Calculated properties

Si<sub>0.78</sub>B<sub>0.22</sub>O<sub>x</sub>N<sub>y</sub> glass (N/(N+O) = 0.21); r2SCAN+rVV10 (remark: a learned potential made the glass; the cells have voids); harmonic heat capacity (500 K) 1.01 J/(g K); harmonic heat capacity (600 K) 1.08 J/(g K)
Si<sub>0.65</sub>B<sub>0.35</sub>O<sub>x</sub>N<sub>y</sub> glass (N/(N+O) = 0.65); r2SCAN+rVV10 (remark: a learned potential made the glass); harmonic heat capacity (500 K) 1.04 J/(g K); harmonic heat capacity (600 K) 1.12 J/(g K)
SnO<sub>2</sub>-SiO<sub>2</sub>-WO<sub>3</sub> glass (25 mol% SiO<sub>2</sub> and 8 mol% WO<sub>3</sub>, balance SnO<sub>2</sub>); r2SCAN+rVV10 (remark: a learned potential made the glass); harmonic heat capacity (500 K) 0.491 J/(g K); harmonic heat capacity (600 K) 0.512 J/(g K)
Se<sub>43</sub>S<sub>39</sub>As<sub>18</sub> glass; r2SCAN+rVV10 (remark: a learned potential made the glass); harmonic heat capacity (500 K) 0.403 J/(g K); harmonic heat capacity (600 K) 0.407 J/(g K)
amorphous C40Si38N22 at 2.234 g/cm³; r2SCAN+rVV10 (remark: a learned potential made the glass); harmonic heat capacity (100 K) 0.195 J/(g K); harmonic heat capacity (150 K) 0.370 J/(g K); harmonic heat capacity (200 K) 0.530 J/(g K); harmonic heat capacity (250 K) 0.666 J/(g K); harmonic heat capacity (300 K) 0.778 J/(g K); harmonic heat capacity (400 K) 0.941 J/(g K)
Se<sub>54</sub>Ge<sub>38</sub>S<sub>8</sub> glass; r2SCAN+rVV10 (remark: a learned potential made the glass); harmonic heat capacity (100 K) 0.225 J/(g K); harmonic heat capacity (150 K) 0.274 J/(g K); harmonic heat capacity (200 K) 0.299 J/(g K); harmonic heat capacity (250 K) 0.313 J/(g K); harmonic heat capacity (300 K) 0.321 J/(g K); harmonic heat capacity (400 K) 0.330 J/(g K)
Al<sub>0.56</sub>Si<sub>0.26</sub>Hf<sub>0.18</sub>O<sub>x</sub>N<sub>y</sub> glass (N/(N+O) = 0.5); r2SCAN+rVV10 (remark: a learned potential made the glass); harmonic heat capacity (500 K) 0.649 J/(g K); harmonic heat capacity (600 K) 0.685 J/(g K)
non-crystalline Fe<sub>74</sub>Si<sub>14</sub>Zr<sub>12</sub>; r²SCAN (remark: a learned potential made the glass); harmonic heat capacity (100 K) 0.233 J/(g K); harmonic heat capacity (150 K) 0.319 J/(g K); harmonic heat capacity (200 K) 0.364 J/(g K); harmonic heat capacity (250 K) 0.390 J/(g K); harmonic heat capacity (300 K) 0.405 J/(g K); harmonic heat capacity (400 K) 0.421 J/(g K)
Al<sub>2</sub>O<sub>3</sub>-doped TiO<sub>2</sub> glass (17 mol% Al<sub>2</sub>O<sub>3</sub>); r2SCAN+rVV10 (remark: a learned potential made the glass); harmonic heat capacity (100 K) 0.233 J/(g K); harmonic heat capacity (150 K) 0.391 J/(g K); harmonic heat capacity (200 K) 0.522 J/(g K); harmonic heat capacity (250 K) 0.623 J/(g K); harmonic heat capacity (300 K) 0.700 J/(g K); harmonic heat capacity (400 K) 0.801 J/(g K)
amorphous C58H28Si14 at 1.901 g/cm³; r2SCAN+rVV10 (remark: a learned potential made the glass); harmonic heat capacity (500 K) 1.35 J/(g K); harmonic heat capacity (600 K) 1.50 J/(g K)
amorphous La75Hf25 oxide; r2SCAN+rVV10 (remark: a learned potential made the glass); harmonic heat capacity (500 K) 0.349 J/(g K); harmonic heat capacity (600 K) 0.356 J/(g K)
non-crystalline Fe<sub>73</sub>P<sub>18</sub>Hf<sub>9</sub>; r²SCAN (remark: a learned potential made the glass); harmonic heat capacity (100 K) 0.213 J/(g K); harmonic heat capacity (150 K) 0.287 J/(g K); harmonic heat capacity (200 K) 0.327 J/(g K); harmonic heat capacity (250 K) 0.350 J/(g K); harmonic heat capacity (300 K) 0.363 J/(g K); harmonic heat capacity (400 K) 0.378 J/(g K)
Si<sub>0.61</sub>Al<sub>0.15</sub>Mg<sub>0.13</sub>Zr<sub>0.11</sub>O<sub>x</sub>N<sub>y</sub> glass (N/(N+O) = 0.45); r2SCAN+rVV10 (remark: a learned potential made the glass); harmonic heat capacity (100 K) 0.206 J/(g K); harmonic heat capacity (150 K) 0.351 J/(g K); harmonic heat capacity (200 K) 0.477 J/(g K); harmonic heat capacity (250 K) 0.583 J/(g K); harmonic heat capacity (300 K) 0.669 J/(g K); harmonic heat capacity (400 K) 0.796 J/(g K)
amorphous Zr62Ni21Cu17; r²SCAN (remark: a learned potential made the glass); harmonic heat capacity (500 K) 0.307 J/(g K); harmonic heat capacity (600 K) 0.309 J/(g K)
Se<sub>76</sub>Ge<sub>24</sub> glass; r2SCAN+rVV10 (remark: a learned potential made the glass); harmonic heat capacity (100 K) 0.217 J/(g K); harmonic heat capacity (150 K) 0.261 J/(g K); harmonic heat capacity (200 K) 0.284 J/(g K); harmonic heat capacity (250 K) 0.296 J/(g K); harmonic heat capacity (300 K) 0.304 J/(g K); harmonic heat capacity (400 K) 0.311 J/(g K)
Se<sub>63</sub>Ge<sub>32</sub>S<sub>5</sub> glass; r2SCAN+rVV10 (remark: a learned potential made the glass); harmonic heat capacity (500 K) 0.326 J/(g K); harmonic heat capacity (600 K) 0.329 J/(g K)